{"formula": "NaZnHP2O7", "sg": "P-1", "xc": "r²SCAN", "gravimetric heat capacity at constant volume (298 K) [kJ/(kg K)]": 0.708}
{"formula": "B2 LaMg", "xc": "r²SCAN", "vibrational Helmholtz free energy at 50 K [meV per atom]": 22, "vibrational Helmholtz free energy at 100 K [meV per atom]": 15, "vibrational Helmholtz free energy at 200 K [meV per atom]": -11, "vibrational Helmholtz free energy at 298 K [meV per atom]": -49, "vibrational Helmholtz free energy at 600 K [meV per atom]": -210, "vibrational Helmholtz free energy at 1000 K [meV per atom]": -482}
{"formula": "Cs2O2 (cesium peroxide)", "sg": "Immm, #71", "xc": "r2SCAN and r2SCAN+rVV10", "ion-clamped dielectric constant": 3.02, "ionic permittivity": 3.91, "optical refractive index": 1.74, "birefringence Δn": 0.024, "optical reflectivity at photon energies below E_g": 0.073, "electronic contribution to the polarizability [Å³ per formula unit]": 9.78}
{"formula": "RbErO2", "sg": "R-3m, #166", "case": "at 600 K", "xc": "r²SCAN", "median speed of heat-carrying phonons along the highest-κ direction [km s⁻¹]": 1.9, "median lifetime of the phonons responsible for heat conduction along the easiest heat-flow direction [ps]": 3.5}